DFT results

Crystal  Symmetry  Theory  Electron effective mass m* [m₀]
BaSi(BO3)2  R-3, No. 148  DFT (r2SCAN)  1.20
Hf2Se3S  P-3m1, No. 164  r2SCAN+rVV10  0.63
Rb2MnBr6  Fm-3m, No. 225  r2SCAN+U+rVV10  1.40
C28H28Cu2I2N6S2  P-1, No. 2  r2SCAN+rVV10  38.00